Crystal  Space group  Functional  Remark  Energy relative to the composition-weighted average of LiHSe and NaHSe in their Cc forms [meV per atom]
Na3LiH4Se4  P1  PBEsol+D3  doubtful: it includes the strain energy of another functional's geometry  3.020
NaLiH2Se2  P1  PBEsol+D3  doubtful: it includes the strain energy of another functional's geometry  -10.60